First-principles data

## dissociation of adsorbed SiHN(CH3)2 into adsorbed SiN(CH3)2 and H on W(110)
rev-vdW-DF2 results
remark: this method missed its lab check
reaction barrier measured from the adsorbed reactant: 0.05 eV

## Mo (Im-3m, cubic), shear plane (110), shear direction [1-11], remaining stresses zero
DFT-PBEsol results
shear stress (true) at 1.4% applied shear strain: 1.96 GPa
shear stress (true) at 3.5% applied shear strain: 4.81 GPa
shear stress (true) at 7% applied shear strain: 9.12 GPa
shear stress (true) at 10.5% applied shear strain: 12.8 GPa
shear stress (true) at 14% applied shear strain: 15.2 GPa
shear stress (true) at 17.5% applied shear strain: 16.5 GPa

## amorphous In-Ga-Zn oxide (In:Ga:Zn = 1:1:4), Zn atom (bonded to 4 O; 3.97 Å from the defect) at interstitial H (charge +1; as a hydroxyl; nearest metals Zn at 2.5 Å, Zn at 2.5 Å, Zn at 2.6 Å, Zn at 2.7 Å and Ga at 3.2 Å)
DFT-r2SCAN results
remark: not checked against measurements; a learned potential made the glass; without the cell's charged background, about 0.2 eV higher per unit of positive charge; with the core hole its sign may differ
initial-state chemical shift of the Zn 1s binding energy from its mean in the defect-free film: 0.54 eV
initial-state Zn 1s core-level binding energy shift relative to the same atom in the defect-free structure: 0.02 eV

## aqueous species Ta(O2)(OH)5²⁻, pentagonal bipyramidal, singlet, ligand bound by 2 O; ligand, in any protonation state: peroxide
ωB97M-V/SMD//B3LYP-D4 with 12 explicit outer waters results
total outer-water charge (IAO): -0.67 e